r²SCAN gives an In atom (bonded to 5 O at 2.10 to 2.30 Å) in low-density a-InGaZnO4 model with ρ = 5.53 g·cm⁻³ (defect-free, quenched sample 7) (remark: such values missed their lab check, which had only other elements; a learned potential made the glass) a ¹¹⁵In nuclear quadrupole coupling constant (C_Q) of 132 MHz and an electric field gradient asymmetry parameter of 0.81.

r²SCAN+rVV10 predicts that one Sc atom on free-standing monolayer h-BN with a single B vacancy whose 3 rim atoms are replaced by O (at the transition state for passing through) has a distortion energy of the sheet of 3.82 eV.

HSE predicts that GaN (wurtzite), O content 6.25% of anion sites, compensating cation vacancies 2.08% of cation sites (stress-free, Ga47N45O3 cell) (remark: not checked against measurements) has a static k value perpendicular to the c-axis at fixed strain of 9.05 and an ε33^S (static) of 10.25.

DLPNO-CCSD(T)/CBS//B3LYP-D4 plus ωB97M-V/SMD solvation predicts that the aq. reaction producing SiF3(OOH) + Si(OH)4 from H2O2 + Si(OH)3(OSiF3) (undissociated molecules at 1 mol/L in pure water, no explicit solvent) (remark: checked against only a few measurements) has a free energy of reaction ΔGr (T = 25 °C) of 41.3 kJ/mol.

PBEsol + harmonic transition-state theory on rescaled r²SCAN geometries and vibrations predicts that interstitial C diffusion in AuAl2 (space group #225) (under 1 bar each of CH4 and H2, as if the solution stayed dilute and no compound formed) (remark: not checked against measurements) has a base-10 logarithm of the permeability in atoms per meter per second at 100 °C of -38.0, a base-10 logarithm of the permeability in atoms per meter per second at 400 °C of -8.5 and a base-10 logarithm of the permeability in atoms per meter per second at 800 °C of 5.5.

PBEsol on HSE06 geometries predicts that interstitial Ir in diamond cubic Si (space group Fd-3m) (charge 0, spin 1/2, about Cs symmetry, nucleus: Si with 1 Ir at 2.33 Å and 4 Si at 2.33 to 2.60 Å, with the most spin) (remark: the isotropic part lacks core polarization) has a ²⁹Si isotropic hf coupling (Axx + Ayy + Azz)/3 of -16.3 MHz and a silicon-29 dipolar hyperfine coupling constant (A∥ − A_iso)/2 of -15.7 MHz.

r²SCAN+SOC gives LaAuCd (space group P-62m) (r2SCAN structure) a mean Fermi velocity vF of 4.07 ×10⁵ m/s.

transition-state theory on ωB97M-V//r²SCAN+rVV10 gives the reaction NH2* + BuPO3H2 → O2P(OH)Bu* + NH3 (BuPO3H2 = butylphosphonic acid) on AlN(0001), with NH2 on three in four of the top Al atoms and NH3 on the rest (1.00 nm² cell, gas at 10 Pa) (remark: r2SCAN+rVV10 missed its lab check on sticking probabilities; a higher saddle may lie on the way; the polar slab has an unscreened field; with estimated vibrations) a log10 of the net rate per site in s⁻¹ at 150 °C, ignoring competing reactions of -25.8, a log10 of the net rate per site in s⁻¹ at 250 °C, ignoring competing reactions of -21.4, a log10 of the net rate per site in s⁻¹ at 350 °C, ignoring competing reactions of -18.4 and a log10 of the net rate per site in s⁻¹ at 450 °C, ignoring competing reactions of -16.2.

ωB97M(2)//PBE0-D3(BJ) predicts that the gas-phase reaction Bi(SiH3)Cl2 → BiCl2 + SiH3 (remark: not checked against measurements) has a ΔH_diss(298 K) of the bond of 201.6 kJ/mol.

rev-vdW-DF2 gives the reaction Ru(CH2CHCHCH2)(PhEt)* → Ru(CH2CHCHCH)(PhEt)* + H* on Ru(0001) precovered with 1.3 PhEt per nm² (1.59 nm² cell, PhEt: ethylbenzene) (remark: this method missed its lab check on clean surfaces' barriers) a forward activation barrier from the adsorbed reactant of 0.31 eV, a transition-state energy relative to the gas-phase reactant of -2.30 eV and a coverage-induced shift of the transition-state energy from its clean-surface value, both relative to the gas phase of 0.61 eV.

CCSD(T)//ωB97X-D3(BJ) gives the gas-phase dissociative ionization e⁻ + RhMeCl2 → RhCl2 + CH3⁺ + 2 e⁻ (remark: not checked against measurements; a ground state's spin is unsure) a reaction threshold energy from thermochemistry at 0 K of 11.86 eV.

HSE06-D3(BJ)//r²SCAN+rVV10 predicts that the reaction N-H* + SiH2I2 → N-SiHI2* + H2 (first ligand exchange) on β-Si3N4(0001) functionalized with 6.0 NH2 and 6.0 NH per square nanometer (1.50 nm² cell) (remark: not checked against measurements) has an adsorption energy E_ads of the reactant (negative = exothermic) of -0.88 eV, an overall reaction energy ΔE (isolated reactants → isolated products) of -1.20 eV, a ΔE_rxn from separated reactants to products still adsorbed on the surface of -1.28 eV and an energy cost of releasing the product molecule from the surface into the gas phase of 0.08 eV.

rev-vdW-DF2 gives the reaction Al(dmap)I* → AlI* + dmap* on Al/Ni-terminated NiAl(110) (dmap: 1-dimethylamino-2-propoxide) (remark: this method puts whole depositions too far uphill) a reaction energy with each species adsorbed separately of 1.01 eV.

r²SCAN+rVV10 gives Ca2TiO4 (Ruddlesden-Popper) ((001) film at 0% biaxial strain, space group Pbca) (remark: not checked against measurements) a computed energy band gap of 2.9 eV.

r²SCAN with a full core hole predicts that an O atom (of a hydroxyl; neighbours Zn at 1.98 Å (which has 4 O), Zn at 2.05 Å (4 O), Zn at 2.21 Å (4 O); H at 0.969 Å; 0.97 Å from the defect) at interstitial H (charge +1; as a hydroxyl; nearest metals Zn at 2.4 Å, Zn at 2.4 Å, Zn at 2.5 Å, Zn at 2.9 Å and Zn at 2.9 Å) in amorphous In-Zn-O with In:Zn = 1:3 (1 eV broadening, energy scale calibrated to ZnO's measured peak) (remark: not checked against measurements; a learned potential made the glass) has an O K-edge σ_abs at peak 1 of 2 of 1.37 Mb and a peak absorption cross section at the oxygen K edge (2nd peak out of 2) of 1.03 Mb.

ωB97M-V//r²SCAN+rVV10 with a CCSD(T) cluster correction predicts that the reaction O-H* + BCl3 → O-BCl2* + HCl (first ligand exchange) on α-cristobalite SiO2(101) with 4.9 single silanols per nm² (1.63 nm² cell) (remark: r2SCAN+rVV10 missed its lab check on barriers; a lower path may exist; other bonds change too) has an ETS − E(separated reactants) of -0.26 eV and a reverse barrier from the adsorbed products of 0.79 eV.

PBE0-D3(BJ) gives the gas-phase reaction Mo(PhMe)2 → Mo(PhMe) + PhMe (remark: not checked against measurements) an enthalpy change for the reaction at 298 K of 350.2 kJ/mol and a reaction entropy ΔS at T = 298 K and p = 1 bar of 213 J/(mol K).

r²SCAN+SOC predicts that La3Pt4Zn4 (space group Immm) (r2SCAN structure, axes a < b < c) has a ρλ along the a axis at constant λ of 14.4 ×10⁻¹⁶ Ω m², a (ρ₀λ)_b, constant mean free path of 23.2 ×10⁻¹⁶ Ω m², a resistivity–mean free path product for transport along c, constant-λ approximation of 34.0 ×10⁻¹⁶ Ω m² and a ρ0λ from the directionally averaged conductivity in the constant-mean-free-path approximation of 21.1 ×10⁻¹⁶ Ω m².

RPBE//r²SCAN+rVV10 predicts that TiN(111), with a full layer of O in the places of the next N, after adsorbing 6.5 F per nm² (0.93 nm² cell) (remark: a rebuilt layer, which a real surface needn't reach) has a Φ of 6.09 eV and a modification-induced work function change, ΔΦ of 0.72 eV.

TASK predicts that B2 PdAl (remark: not checked against measurements) has an areal ballistic conductance for transport normal to the (001) plane of 0.892 ×10¹⁵ S/m², an areal ballistic conductance for transport normal to the (110) plane of 0.912 ×10¹⁵ S/m², an areal ballistic conductance for transport normal to the (111) plane of 0.948 ×10¹⁵ S/m² and a ⟨G/A⟩ in the ballistic limit, averaged over all plane normals of 0.916 ×10¹⁵ S/m².

rev-vdW-DF2 gives TiI2(ads) on TiSi(210) (Si-term., b < c < a) a nearest-neighbour Ti_ads–Si_surf distance of 2.44 angstrom, a minimum Ti(ads)-Ti(surf) bond distance of 2.87 angstrom, a nearest-neighbour I_ads–Ti_surf distance of 2.90 angstrom and a maximum Ti-I bond length within the adsorbate of 2.68 angstrom.

ωB97M-V//ωB97X-D3(BJ) predicts that the gas-phase ion-pair formation e⁻ + ZnH(hmds) → ZnH⁻ + hmds⁺ (rearranged) + e⁻ (hmds: bis(trimethylsilyl)amido) (remark: not checked against measurements) has a reaction threshold energy from thermochemistry at 0 K of 8.77 eV.

ωB97M-V//ωB97X-D3(BJ) predicts that Zn(SH)⁻(g) → Zn(g) + SH⁻(g) (remark: not checked against measurements) has an E_diss at 0 K of 0.70 eV.

transition-state theory on PBEsol with r²SCAN+rVV10's prefactor predicts that one adsorbed Ir atom at an A-type step (square microfacet) of Ir(111) with an alternating Ir–Ta step edge (remark: the same calculation in r2SCAN+rVV10 missed its lab check on barriers; the added element's arrangement is assumed) has a k_hop,down per path (T = 25 °C) of 33 s⁻¹, a k_hop,down per path (T = 100 °C) of 5100 s⁻¹, a k_hop,down per path (T = 250 °C) of 1.5e+06 s⁻¹ and a k_hop,down per path (T = 400 °C) of 3.7e+07 s⁻¹.

DD-RSH-CAM predicts that interstitial P in GaAl7N8 (space group Cm) (an ordered alloy) (remark: this charge state isn't settled) has a nearest-neighbour P–N distance, charge state +5 of 1.64 angstrom, a nearest-neighbour P–N distance, charge state +3 of 1.71 angstrom, a nearest-neighbour P–N distance, charge state 0 of 1.62 angstrom and a nearest-neighbour P–N distance, charge state -1 of 1.69 angstrom.

optB88-vdW//rev-vdW-DF2 predicts that the elementary step CCHCHCHC* + O* → CCHCCHC* + OH* on Ni(111) (remark: the same calculation in rev-vdW-DF2 missed its lab check; a much lower path may exist) has an activation energy relative to the separately adsorbed reactants of 2.16 eV.

ωB97M-V//ωB97X-D3(BJ) predicts that gaseous GeMe3(OAc) (name: (acetato)trimethylgermane) (remark: the ion is at best metastable) has a Ge 4p character of the excess-electron orbital in the fragmented anion of 66 %, a C 2p character of the excess-electron orbital in the fragmented anion of 11 %, a H 1s character of the excess-electron orbital in the fragmented anion of 9 %, a Ge 4s character of the excess-electron orbital in the fragmented anion of 9 % and a ⟨r²⟩^(1/2) of the extra electron's orbital in the dissociated anion of 1.9 angstrom.

r²SCAN gives an O atom (bonded to 1 In, 1 Ga and 1 Zn at 1.81 to 2.17 Å) (the higher in coupling of 2 such) in amorphous phase of In-Ga-Zn-O with 3:1:2 cation stoichiometry (defect-free, quenched sample 7) (remark: such values missed their lab check; a learned potential made the glass) a ¹⁷O QCC (C_Q) of 5.21 MHz and an electric field gradient asymmetry parameter of 0.40.

r²SCAN-D4//ωB97X-D3(BJ) predicts that the dissociative attachment process e + Si2H6 → SiH3 + SiH3⁻ in the gas phase (remark: not checked against measurements) has a reaction threshold energy from thermochemistry at 0 K of 1.74 eV.

harmonic transition-state theory on rev-vdW-DF2 predicts that SiF2* → SiF* + F* on the Si-terminated CoSi2(111) surface (remark: this method missed its lab check on barriers) has a log₁₀ of the forward rate constant kf (s⁻¹) at 200 °C of 1.9, a log₁₀ of the forward rate constant kf (s⁻¹) at 300 °C of 3.8, a log₁₀ of the forward rate constant kf (s⁻¹) at 400 °C of 5.1, a common logarithm of the rate constant of the back reaction in s⁻¹ per site, at 300 °C and unit coverages of 6.4 and a log10 of the reactive sticking coefficient at 300 °C of 0.0.

r²SCAN predicts that an O atom (bonded to 3 Ga; 3.62 Å from the defect) at interstitial H (charge -1; as a hydroxyl; nearest metals Ga at 2.5 Å, Ga at 2.5 Å, Ga at 2.6 Å, Ga at 2.7 Å and Ga at 2.7 Å) in Ga2O3 (amorphous) (remark: such values missed their lab check; a learned potential made the glass; metals trap two of the electrons, and in HSE06 such forms are almost never as stable as charge +1; includes a lasting rearrangement of the glass) has a ¹⁷O QCC (C_Q) of 5.64 MHz and an electric field gradient asymmetry parameter of 0.67.

r²SCAN gives an In atom (bonded to 5 O and 1 H; to 6 O without the defect; 2.05 Å from the defect) at an O vacancy holding two H (charge +2; as one H on metal and a hydroxyl; the missing O was bonded to 3 In; nearest metals In at 2.0 Å, In at 2.2 Å, In at 2.2 Å, Ga at 3.0 Å and Zn at 3.1 Å) in amorphous phase of In-Ga-Zn-O with 4:2:3 cation stoichiometry (remark: such values missed their lab check, which had only other elements; a learned potential made the glass) a ¹¹⁵In nuclear quadrupole coupling constant (C_Q) of -296 MHz and an electric field gradient asymmetry parameter of 0.43.